Within r²SCAN, rhombohedral Bi2Sb2Te3 (space group R-3m, #166) (temperature: 300, doping: 20) is found to have a two-signed Seebeck coefficient at 300 K of 0 μV/K.